Simulation summary

According to DFT (PBE), CoPtNi6Si4 in Pm (+0.8% uniaxial strain along [010]) has a longest distance from Co to its first shell of neighbours of 2.836 Å and a mean transverse strain of -0.340 %. At the DFT (PBE) level, orthorhombic CoFe3Ni2 in No. 47 (at 2.5 GPa) shows a longest distance from Co to its first shell of neighbours of 2.531 Å and a change in volume of -1.272 %.